Task: estimate the r²SCAN result for orthorhombic tin zinc telluride (SnZn₄Te₅) (No. 44).
Answer: formation enthalpy -0.41 eV atom⁻¹

Q: What does r²SCAN+rVV10 give for trigonal V-Ru compound V₂Ru (No. 164)?
A: The electronic density of states near the Fermi level (within about 0.2 eV) is 0.504 states/eV per atom.

Task: estimate the HISS+SOC result for tetragonal calcium gold lithium germanide (CaAuLiGe₂) (No. 119).
Answer: calculated E_g 0.00 eV

Q: What does r²SCAN give for monoclinic ordered CaS₀.₈Se₀.₂ (No. 12)?
A: The a-axis length is 13.47 Å, the lattice parameter b is 4.061 Å, the unit-cell parameter c is 9.951 Å, the calculated density is 2.857 g/cm3, the mean nearest-neighbour distance is 2.845 Å and the angle β between the conventional lattice vectors a and c is 119.5 °.

Q: What does GGA-PBEsol give for LiAgGa2Se3Te (P1) (remark: without LO-TO splitting)?
A: The maximum zone-center phonon frequency (no LO-TO splitting) is 342 cm^-1.

Task: estimate the r²SCAN result for tetragonal cesium silver chloride (Cs₂AgCl₇) (No. 139) (+2.4% uniaxial strain along [001], other dimensions held) (remark: without LO-TO splitting).
Answer: maximum zone-center phonon frequency (no LO-TO splitting) 354 cm^-1

Task: estimate the GGA-PBEsol result for trigonal InAl₃N₃As (No. 156).
Answer: electronic density of states near the Fermi level (within about 0.2 eV) 0.136 states/eV per atom

Task: estimate the r²SCAN result for tetragonal ordered KLiSe₀.₅Te₀.₅ (No. 99).
Answer: m_e* 0.30 mₑ